B1WC gives a selenium atom occupying a sulfur lattice site in monoclinic InSbS in #12 (1 in 12) a calculated largest eigenvalue gap in the neighborhood of the Fermi level of 1.685 eV and a calculated energy gap between occupied and unoccupied states of 1.685 eV. PET-MAD-S 1.6 (machine-learned potential) predicts that the (101̄0) hexagonal ScIrSn surface in #189 (6.5 Å film) has a surface energy γ of 1.73 J/m^2. r²SCAN+rVV10 gives trigonal Co₇NiCu₄ in #156 an electronic DOS in a window of about ±0.4 eV centered on the Fermi energy of 0.688 states/eV per atom, a spin polarization near the Fermi level of -55.77 % and a largest atomic spin magnetic moment of 1.846 μB. PBEsol gives a neutral Co vacancy in CoHfF6 in R-3 (32-atom cell, from the pure elements) (remark: doubtful) an E_f of 3.62 eV. PET-MAD-S 1.6 (machine-learned potential) gives a beryllium atom occupying a boron lattice site (site 3 of 4) in trigonal Ga₂B₄As₃Sb₃ in #156 (1 in 12) a substitution energy of -0.04 eV. RS-DDH gives a tellurium atom occupying a chlorine lattice site (site 2 of 3) in monoclinic TlZnCl₃ in #9 (1 in 18) a calculated energy gap between occupied and unoccupied states of 2.973 eV, a total magnetization of the cell of 1 μB and a largest atomic spin magnetic moment of 0.469 μB. HSE06 predicts that the (101̄0) hexagonal MgAu₂Ga surface in #194 (11.4 Å film) has a work function φ of 4.15 eV. r2SCAN gives the (112̄0) trigonal LiRaFeF₆ surface in #149 (8.0 Å film) a calculated bandgap energy of 2.34 eV. OFR2 gives neutral interstitial boron in rhombohedral Ti₂Ni₃Cu₃ in #155 (32-atom cell) an electronic DOS in a window of about ±0.4 eV centered on the Fermi energy of 0.453 states/eV per atom. MS1 predicts that a neutral nickel antisite on the arsenic site (5-fold site) in tetragonal Y₂Ni₄CuAs₃ in #115 (30-atom cell) (remark: doubtful: the average over energy may be far from the value at the Fermi level itself, and can even change the other way) has an electronic DOS in a window of about ±0.4 eV centered on the Fermi energy of 0.597 states/eV per atom. PBEsol gives the (010) surface of In2Te in Cmcm (6.5 Å film) a surface energy γ of 0.34 J/m^2. PBEsol+D3(BJ) predicts that trigonal Cu₂Al₃ in #164 has an electronic DOS in a window of about ±0.4 eV centered on the Fermi energy of 0.269 states/eV per atom. rMS-RPBEl gives a molybdenum atom occupying an iron lattice site (next to 4 Al and 10 Fe) in tetragonal Fe₃Al in #123 (1 in 24) (remark: doubtful: it includes the strain energy of another functional's geometry) a substitution energy of 2.39 eV. r²SCAN+rVV10 predicts that a 2D sheet of rhombohedral InSbSeTe₂ in #166 (1 layer) (remark: doubtful) has a CBM depth below vacuum of 4.87 eV. r2SCAN gives Nb4MnRuIr6 in C2/m a ρ of 15.37 g/cm3, a nearest-neighbor distance averaged over all atoms of 2.706 angstrom, a unit-cell parameter a of 7.906 angstrom, a unit cell dimension b of 7.653 angstrom, a c of 6.319 angstrom and a lattice angle β of the conventional cell of 108.2 °. r²SCAN+D3(BJ) gives a cadmium atom occupying an indium lattice site in tetragonal AuAg₂In in #119 (1 in 8) (remark: doubtful: it includes the strain energy of another functional's geometry) a substitution energy of -0.06 eV.